DFT results

DD-PBE0 on HSE06 geometries gives a pair made of Ca substituting for Hf and Ta substituting for Hf in baddeleyite-type HfO2 (charge -2, spin 1/2, about C1 symmetry, nucleus: Hf with 7 O at 2.06 to 2.25 Å, 3.43 Å from the atom with the most spin) (remark: hardly checked against measurements for such a metal; the isotropic part lacks core polarization) an isotropic ¹⁷⁷Hf hyperfine coupling a of 9.97 MHz and an axial ¹⁷⁷Hf hyperfine coupling b (A∥ = a + 2b) of 0.36 MHz.